We ran RPBE on the Σ9 [1-10] ATGB with (111) and (-1-15) boundary planes in Cu (fcc) (remark: the same calculation in r2SCAN missed its lab check; a lower structure may exist; may depend on the cell's size) and found that its grain boundary formation energy is 0.591 J m⁻².

When the Σ3 (111)[1-10] symmetric tilt grain boundary in bcc Ta is calculated with DFT (PBEsol) (remark: the same calculation in r2SCAN missed its lab check; a lower structure may exist; may depend on the cell's size), the grain boundary formation energy is 1.406 J m⁻².

We ran DFT (PBEsol) on the Σ59 (553)[1-10] symmetric tilt grain boundary in CsCl-type RhAl (remark: not checked against measurements) and found that its grain boundary formation energy is 1.574 J m⁻².

We ran DFT (r2SCAN) on the asymmetric 8.2° tilt grain boundary about [0001], (1 -2 1 0)/(3 -8 5 0) in hcp Ru (remark: not checked against measurements; a lower structure may exist) and found that its GBE is 1.46 J m⁻².

When the Σ7 (111) twist grain boundary in rock-salt MgO is calculated with DFT (PBEsol) (remark: not checked against measurements), the grain boundary formation energy is 1.387 J m⁻².

We ran DFT (r2SCAN) on a (22-45) twin boundary in MoP with the WC structure (remark: not checked against measurements) and found that its grain boundary formation energy is 1.900 J m⁻² and its excess volume normalized by grain boundary area is 0.29 angstrom.

We ran DFT (PBEsol) on the (221)-oriented twin boundary within monoclinic HfO2 (remark: not checked against measurements) and found that its grain boundary formation energy is 1.644 J m⁻².

We ran DFT (r2SCAN) on the asymmetric 35.4° grain boundary (1 -4 1)/(-11 -4 5) (Σ27) in fcc Au (remark: not checked against measurements; sensitive to the k-points) and found that its GBE is 0.45 J m⁻².

We ran RPBE on the asymmetric 50.1° grain boundary (2 -3 0)/(-2 8 -7) (Σ39) in fcc Al (remark: not checked against measurements; a lower structure may exist; sensitive to the k-points) and found that its GBE is 0.5 J m⁻².

We ran RPBE on the Σ7 (321)[-111] symmetric tilt grain boundary in CsCl-type IrAl (remark: not checked against measurements) and found that its grain boundary formation energy is 0.992 J m⁻².

We ran DFT (r2SCAN) on the Σ3 (11-1)/(-1-15)[1-10] asymmetric tilt grain boundary in fcc Ag (remark: this method missed its lab check; a lower structure may exist; may depend on the cell's size; the boundary is a wide layer) and found that its grain boundary formation energy is 0.434 J m⁻² and its excess volume normalized by grain boundary area is 0.14 angstrom.

We ran RPBE on the Σ13 (431)[-111] symmetric tilt grain boundary in rock-salt TiN (remark: not checked against measurements) and found that its grain boundary formation energy is 2.092 J m⁻².

We ran DFT (r2SCAN) on the (0 0 1)/(-2 2 1) asymmetric [110] tilt boundary with a misorientation of 70.5° in CsCl-structured NiAl (remark: not checked against measurements) and found that its GBE is 0.65 J m⁻².

We ran DFT (r2SCAN) on the 37° asymmetrical (-4 -3 5)//(-1 0 1) grain boundary of CuAl2 (θ phase) (remark: not checked against measurements; a lower structure may exist) and found that its GBE is 0.37 J m⁻².

We ran DFT (PBEsol) on the asymmetric 61.9° grain boundary (1 -5 5)/(-7 -1 1) (Σ17) in fcc Ir (remark: not checked against measurements) and found that its GBE is 1.37 J m⁻².

We ran RPBE on the Σ5 (210)[001] symmetric tilt grain boundary in fluorite CoSi2 (remark: not checked against measurements; may include another fault beside the boundary; a lower structure may exist) and found that its grain boundary formation energy is 0.799 J m⁻².

When the (11-26) twin boundary in WC-type TaN is calculated with DFT (r2SCAN) (remark: not checked against measurements), the GBE is 2.703 J m⁻² and the area-normalised excess volume is 0.42 angstrom.

We ran DFT (r2SCAN) on the [1-10]-tilt symmetric (112) grain boundary in MoSi2 (C11b structure) (remark: not checked against measurements) and found that its GBE is 1.623 J m⁻² and its area-normalised excess volume is 0.39 angstrom.

When the Σ35 (513)[11-2] symmetric tilt grain boundary in CsCl-type RuAl is calculated with DFT (r2SCAN) (remark: not checked against measurements), the GBE is 1.788 J m⁻² and the area-normalised excess volume is 0.37 angstrom.

When the Σ85 (760)[001] symmetric tilt grain boundary in fcc Rh is calculated with DFT (PBEsol) (remark: the same calculation in r2SCAN missed its lab check; a lower structure may exist; may depend on the cell's size), the grain boundary formation energy is 1.160 J m⁻².

We ran RPBE on the asymmetric 50° grain boundary (1 2 -5)/(-1 1 -4) in Os2Al3-type Ru2Al3 (remark: not checked against measurements) and found that its GBE is 1.54 J m⁻².

We ran RPBE on the (20-21)[1-210] symmetric tilt grain boundary in hcp Ti (remark: the same calculation in r2SCAN missed its lab check) and found that its grain boundary formation energy is 0.445 J m⁻².

We ran DFT (r2SCAN) on the Σ7 (321) twin boundary in B20 CoSi (remark: not checked against measurements) and found that its GBE is 1.425 J m⁻² and its area-normalised excess volume is 0.27 angstrom.

When an asymmetric Σ3 (22-1)//(001) tilt boundary about [1-10] in BCC Mo is calculated with RPBE (remark: the same calculation in r2SCAN missed its lab check), the grain boundary formation energy is 1.243 J m⁻².

When the (21-34) twin boundary in hcp Os is calculated with DFT (PBEsol) (remark: the same calculation in r2SCAN missed its lab check), the grain boundary formation energy is 2.667 J m⁻².

We ran DFT (r2SCAN) on the 77° (-7 1 5)/(0 1 -2) asymmetric grain boundary in C54-TiSi2 (lattice parameters ordered a < b < c) (remark: not checked against measurements) and found that its GBE is 1.56 J m⁻².

When the Σ3 (11-1)/(-1-15)[1-10] asymmetric tilt grain boundary in rock-salt ZrN is calculated with DFT (r2SCAN) (remark: not checked against measurements; a lower structure may exist), the GBE is 2.075 J m⁻² and the area-normalised excess volume is 0.74 angstrom.

We ran DFT (PBEsol) on the Σ11 (7 7 10)/(1 1 14)[1-10] asymmetric tilt grain boundary in bcc W (remark: the same calculation in r2SCAN missed its lab check) and found that its grain boundary formation energy is 2.652 J m⁻².

We ran DFT (r2SCAN) on an hcp Re bicrystal boundary of symmetric tilt type, GB plane (11-26), tilt axis [1-100] (remark: this method missed its lab check) and found that its GBE is 1.587 J m⁻² and its area-normalised excess volume is 0.16 angstrom.

When the (33-61) twin boundary in WC-type WC is calculated with DFT (PBEsol) (remark: not checked against measurements), the grain boundary formation energy is 4.407 J m⁻².

When the Σ7 (321)[-111] symmetric tilt grain boundary in L12 Al3Sc is calculated with RPBE (remark: not checked against measurements), the grain boundary formation energy is 0.938 J m⁻².

When the (10-11)[1-210] symmetric tilt grain boundary in AlB2-type TiB2 is calculated with DFT (PBEsol) (remark: not checked against measurements), the grain boundary formation energy is 3.023 J m⁻².